Calculated properties

With optB88-vdW//rev-vdW-DF2, we obtain for SiHCl3* scission to SiHCl2* + Cl* on Si-terminated Mo3Si (110) precovered by 8.9 Cl nm⁻² (1.35 nm² cell) (remark: the same calculation in rev-vdW-DF2 missed its lab check on clean surfaces' barriers; the saddle has no imaginary mode on a rigid slab; the surface itself rearranges; the layer rearranges into a higher form than its reference, and a lower one may exist; DFT didn't follow the whole path; the saddle is mainly another motion than the bond's breaking) an Ea from the adsorbed reactant of 3.42 eV and a TS energy vs. gas-phase reactant of 3.04 eV. With rev-vdW-DF2, we obtain for the reaction Ta((CH3)3CN)(N(CH3)2)2(NH2)* → Ta((CH3)3CN)(HN(CH3)2)(N(CH3)2)(NH)* on N-terminated ε-TaN(10-11) (remark: this method missed its lab check; the barrier may be far too high, as the path may not begin at the reactant's lowest pose) an Ea from the adsorbed reactant of 1.25 eV. With rev-vdW-DF2, we obtain for the reaction Ru(dmbd)(CO)3* → Ru(dmbd)(CO)2* + CO* on Al/Ru-terminated RuAl(110) (dmbd: 2,3-dimethylbutadiene) (remark: this method missed its lab check) an Ea from the adsorbed reactant of 0.06 eV and a TS energy vs. gas-phase reactant of -2.98 eV. Calculations on the reaction Rh(acac)(cod)* → Rh(acac)* + cod* on Rh(211) precovered with 5.6 Al per nm² (1.78 nm² cell, acac: acetylacetonate, cod: 1,5-cyclooctadiene) with optB88-vdW//rev-vdW-DF2 (remark: the same calculation in rev-vdW-DF2 missed its lab check on clean surfaces' barriers; it may split as it lands) yield an Ea from the adsorbed reactant of 0.88 eV. With optB88-vdW//rev-vdW-DF2, we obtain for the reaction Mo((CH3)3CN)2* → Mo((CH3)3CN)* + (CH3)3CN* on Mo/Si-terminated tetragonal MoSi2(110) (remark: the same calculation in rev-vdW-DF2 missed its lab check) an Ea from the adsorbed reactant of 1.39 eV. Calculations on the reaction Sc(CH3C(O)CHC(CH2)O)(acac)2* → Sc(acac)2* + CH3C(O)CHC(CH2)O* on Sc/Si-terminated ScSi(010) (axes c < a < b) (acac: acetylacetonate) with optB88-vdW//rev-vdW-DF2 (remark: the same calculation in rev-vdW-DF2 missed its lab check; the saddle has no imaginary mode on a rigid slab) yield an Ea from the adsorbed reactant of 0.83 eV. Calculations on the reaction MoO2(acac)2* → MoO(acac)2* + O* on Mo(111) (acac: acetylacetonate) with rev-vdW-DF2 (remark: this method missed its lab check; only an estimate, as no saddle converged) yield an Ea from the adsorbed reactant of 0.50 eV and a TS energy vs. gas-phase reactant of -6.48 eV. Calculations on the dissociation of adsorbed cyclo[CH(SiH3)CHCHCHCH] into adsorbed Cp and SiH3 on the Si-terminated HfSi(210) surface (lattice parameters b < c < a) with RPBE//rev-vdW-DF2 yield an Ea from the adsorbed reactant of 0.42 eV and a TS energy vs. gas-phase reactant of -0.18 eV. Calculations on the reaction C2H4* → 2 CH2* on Al-terminated D023-ZrAl3(110) with optB88-vdW//rev-vdW-DF2 (remark: the same calculation in rev-vdW-DF2 missed its lab check) yield an Ea from the adsorbed reactant of 1.71 eV and a TS energy vs. gas-phase reactant of 0.64 eV. With RPBE//rev-vdW-DF2, we obtain for the reaction Al(N(CH3)2)(Me-amd)* → Al(N(CH3)2)* + Me-amd* on Al/Cu-terminated θ-CuAl2(101) (Me-amd: N,N'-dimethylacetamidinate) (remark: the saddle has no imaginary mode on a rigid slab) an Ea from the adsorbed reactant of 1.36 eV. Calculations on the reaction Hf(CH3)Cp2* → HfCp2* + CH3* on Hf/N-terminated HfN(100) with r2SCAN+rVV10//rev-vdW-DF2 (remark: the same calculation in rev-vdW-DF2 missed its lab check; the saddle has no imaginary mode on a rigid slab) yield an Ea from the adsorbed reactant of 0.42 eV. With optB88-vdW//rev-vdW-DF2, we obtain for conversion of adsorbed cyclic CCCHCHCH into adsorbed CHCHCHCC on Ni2Al3(10-11) with Al termination (remark: the same calculation in rev-vdW-DF2 missed its lab check) an Ea from the adsorbed reactant of 1.98 eV. Calculations on W–ring bond cleavage in W(cyclo[CCHCHCHCHCH])(C6H6)* on W(110) to give adsorbed W(C6H6) and adsorbed cyclo[CCHCHCHCHCH] with optB88-vdW//rev-vdW-DF2 (remark: the same calculation in rev-vdW-DF2 missed its lab check; an adsorbate's ring lies on the surface, and has nearly left its metal) yield an Ea from the adsorbed reactant of 0.84 eV. Calculations on the reaction Ru(CH2CHCH2)2(cod)* → Ru(cyclo[CCH2CH2CHCHCH2CH2CH])(CH2CHCH2)2* + H* on Ru(0001) precovered with 7.5 O per nm² (1.59 nm² cell, cod: 1,5-cyclooctadiene) with rev-vdW-DF2 (remark: this method missed its lab check on clean surfaces' barriers; the barrier may be too high, as the path starts above the reactants' lowest state) yield an Ea from the adsorbed reactant of 1.39 eV and a coverage-induced shift of the transition-state energy from its clean-surface value, both relative to the gas phase of 0.65 eV. With RPBE//rev-vdW-DF2, we obtain for Mo(NH)(PF3)* dissociation to Mo(PF3)* + NH* on β-Mo2N(001) (Mo/N termination) (remark: close to its periodic image, so may depend on the cell's size; only an estimate, as no saddle converged) an Ea from the adsorbed reactant of 0.33 eV. Calculations on the reaction TiCpCl2* → TiCpCl* + Cl* on Si-terminated TiSi(210) (axes b < c < a) with rev-vdW-DF2 (remark: this method missed its lab check) yield an Ea from the adsorbed reactant of 0.46 eV. Calculations on the reaction Zr(cyclo[CCHCHCHCH])(Cp)* → Zr(Cp)* + cyclo[CCHCHCHCH]* on Si-terminated ZrSi2(021) (axes c < a < b) with optB88-vdW//rev-vdW-DF2 (remark: the same calculation in rev-vdW-DF2 missed its lab check) yield an Ea from the adsorbed reactant of 1.82 eV. With optB88-vdW//rev-vdW-DF2, we obtain for bond cleavage in adsorbed SiH3N(C(CH3)(NCH(CH3)2))(CH(CH3)2) yielding the adsorbates SiH2N(C(CH3)(NCH(CH3)2))(CH(CH3)2) and H on NiSi(111) with mixed Ni/Si termination (remark: the same calculation in rev-vdW-DF2 missed its lab check; a lower, chelated state may have been missed) an Ea from the adsorbed reactant of 0.33 eV. Calculations on the bond scission of adsorbed CH2NH2 that gives CH2* and NH2* on the Si-terminated (110) surface of Mo5Si3 with RPBE//rev-vdW-DF2 yield an Ea from the adsorbed reactant of 1.24 eV. Calculations on Al(C2H5)2Cl* → Al(C2H5)2* + Cl* on the Al-terminated NiAl(100) surface with r2SCAN+rVV10//rev-vdW-DF2 (remark: the same calculation in rev-vdW-DF2 missed its lab check) yield an Ea from the adsorbed reactant of 0.17 eV and a TS energy vs. gas-phase reactant of -2.10 eV. Calculations on the reaction BH* → B* + H* on Ir(100) with RPBE//rev-vdW-DF2 (remark: the saddle is mainly another motion than the bond's breaking) yield an Ea from the adsorbed reactant of 0.26 eV. Calculations on the dissociation of adsorbed SiH2 into adsorbed SiH and H on the Si/Ti-terminated Ti5Si3(0001) surface with optB88-vdW//rev-vdW-DF2 (remark: the same calculation in rev-vdW-DF2 missed its lab check; the program warned about an electronic state; the barrier may be too low, as DFT didn't follow the whole path) yield an Ea from the adsorbed reactant of 0.41 eV. Calculations on Si3H8* dissociation into SiH3SiHSiH3* and H* on the Si-terminated (112) surface of tetragonal WSi2 with 6.4 preadsorbed Br atoms per nm² (1.24 nm² cell) with RPBE//rev-vdW-DF2 (remark: the surface itself rearranges; the layer has a lower arrangement that the search missed; the layer rearranges into a higher form than its reference, and a lower one may exist; the reactant is unbound in this method, so this means little) yield an Ea from the adsorbed reactant of 2.02 eV. Calculations on the surface step Co(CO)3(NO)(ads) → Co(CO)3(ads) + NO(ads) on Al/Co-terminated CoAl(110) with a preadsorbed CO coverage of 4.4 nm⁻² (0.91 nm² cell) with optB88-vdW//rev-vdW-DF2 (remark: the same calculation in rev-vdW-DF2 missed its lab check on clean surfaces' barriers; the saddle has no imaginary mode on a rigid slab) yield an Ea from the adsorbed reactant of 0.30 eV and a TS energy vs. gas-phase reactant of -2.33 eV.